Sn2H, free-standing 2D crystal by GGA-PBE -> ionization potential 4.6 eV
CsBSe3 in P21/c, (001) surface, 12.2 Å film by PBE+D3(BJ) -> ionization potential 4.4 eV
(100)-oriented AgAuTe surface in #63, film thickness 6.6 Å by GGA-PBEsol -> ionization potential 4.9 eV
(010)-oriented Lu2YN3 surface in #71, film thickness 4.8 Å by GGA-PBE -> ionization potential 2.9 eV
(001)-oriented BaAg2SnSe4 surface in #23, film thickness 4.3 Å by GGA-PBEsol -> ionization potential 5.6 eV
stishovite (SiO2) in P42/mnm, (110) surface, 14.7 Å film by LDA -> ionization potential 8.2 eV [observed: SiO2 (amorphous): ionisation energy 9.4 eV]
ZnCl2 in P42/nmc, sheet, 2 layers by PBE+D3 -> ionization potential 7.7 eV
(10-10)-oriented Ca2NH surface in #164, film thickness 9.0 Å by GGA-PBEsol -> ionization potential 2.6 eV
(0001)-oriented β-Ge3N4 surface, film thickness 7.7 Å by LDA -> ionization potential 6.1 eV
K2PtH4 in I4/mmm, (100) surface, 11.4 Å film by LDA -> ionization potential 4.9 eV
(001)-oriented NaSb surface in #14, film thickness 5.5 Å by GGA-PBEsol -> ionization potential 3.7 eV
(10-10)-oriented w-BN surface in #186, film thickness 6.6 Å by HSEsol -> ionization potential 6.5 eV
GeSi3 in C2/m, (100) surface, 18.9 Å film, hydrogen-capped by r²SCAN -> ionization potential 4.8 eV
Ga6Se3TeS2, free-standing 2D crystal by GGA-PBEsol -> ionization potential 5.9 eV
(0001)-oriented hexagonal GeO2 surface, film thickness 9.5 Å by GGA-PBEsol -> ionization potential 8.2 eV
(11-20)-oriented NaAlSSe surface in #160, film thickness 9.0 Å by LDA -> ionization potential 5.0 eV
NbMoReS6, free-standing 2D crystal by r2SCAN+D3(BJ) -> ionization potential 5.8 eV
GaN, (110)-oriented film, thickness ~10 Å, Al replacing the outermost Ga atoms by r2SCAN+D3(BJ) -> ionization potential 5.7 eV
(010)-oriented BaSnO2 surface in #14, film thickness 10.9 Å by GGA-PBE -> ionization potential 3.1 eV
(010)-oriented monoclinic Cu2GeS3 surface, film thickness 11.3 Å by LDA -> ionization potential 5.3 eV
In2PSb in P3m1, (11-20) surface, 6.7 Å film by GGA-PBE -> ionization potential 5.0 eV
CdMgCl4 in C2/m, sheet, 5 layers by LDA -> ionization potential 8.0 eV
4H-SnSe2 in P63mc, sheet, 5 layers by PBE+D3(BJ) (remark: doubtful) -> ionization potential 5.8 eV
GaAl2P3 in Imm2, (010) surface, 11.7 Å film by LDA -> ionization potential 5.7 eV